Computed values

compound, space group, system, method, result
Sc5GeAs2(011) surface, Pnma, -, r²SCAN+rVV10, surface energy per unit area 1.42 J m⁻²
Ba8Zn7Pd(CO3)8F16, P-6, no spin, DFT-r2SCAN, formation energy from the elements -2.51 eV atom⁻¹
α-diiron trioxide, -, "element: O, face: (0 1 2)", r²SCAN+U, surface oxygen vacancy formation energy 2.91 eV
RbInO2, R-3m, -, r²SCAN+rVV10, net magnetic moment μ 0.00 μ_B/atom
ordered Hf0.25Ti0.75N, Cmmm, -, DFT-r2SCAN, cell volume per atom 10.1 A^3/atom
Ca3Pt4Cd8, Fm-3m, (110) surface, DFT-r2SCAN, surface energy per unit area 0.92 J m⁻²
2H-moly disulfide, -, -, DFT-HSE06, computed smallest direct gap 2.08 eV; computed electronic band gap Eg with SOC included 1.46 eV
Li2BaTe2, P-3m1, -, DFT-r2SCAN, formation energy from the elements -1.55 eV atom⁻¹
BiInS3, P21/m, -, r²SCAN+rVV10, formation energy from the elements -0.59 eV atom⁻¹
YCo2Ge2, I4/mmm, no spin, DFT-r2SCAN, formation energy from the elements -0.55 eV atom⁻¹
ScMgAl2, P4/mmm, -, BEEF-vdW, formation energy from the elements -0.34 eV atom⁻¹
Pd32C, P-43m, no spin, DFT-r2SCAN, cell volume per atom 14.8 A^3/atom